AgCu [Cmmm] / LDA / mean density of states in a window of roughly ±0.4 eV centred on E$_F$: 0.285 states/eV per atom
In$_4$AlBP$_2$Bi$_4$ [C222], 2 + 2 superlattice / PBEsol / mean density of states in a window of roughly ±0.4 eV centred on E$_F$: 0.130 states/eV per atom
Mn$_2$FeCo [Amm2], 1 + 1 superlattice / MACE-MPA-0 (machine-learned potential) / volume: 10.7 Å^3/atom
MoWV$_8$ [P4/n], 2 + 2 superlattice / r2SCAN / mean density of states in a window of roughly ±0.4 eV centred on E$_F$: 1.315 states/eV per atom
Ti$_2$Cu$_3$Ag$_3$ [Pmm2], 1 + 1 superlattice / AM05 / mean density of states in a window of roughly ±0.4 eV centred on E$_F$: 0.672 states/eV per atom
HfVSe$_4$ [P-3m1] / rMS-RPBEl (remark: doubtful: it includes the strain energy of another functional's geometry) / heat of formation: -0.91 eV/atom
SiGeS$_4$ [I-4], 1 + 1 superlattice / MGGAC / hole conductivity effective mass (directional harmonic mean): 1.290 m₀
Sr$_2$LiAgIn$_4$Sn$_2$ [Amm2], 1 + 1 superlattice / PET-OMat-S (machine-learned potential) / VRH shear modulus G: 17.77 GPa / Hill-averaged Young's modulus: 45.64 GPa / Voigt-Reuss-Hill Poisson ratio ν$_{VRH}$: 0.284 / longitudinal wave speed c$_L$ in a polycrystal: 3.147 km/s / polycrystalline shear wave velocity: 1.728 km/s / Debye temperature from elastic constants: 189.9 K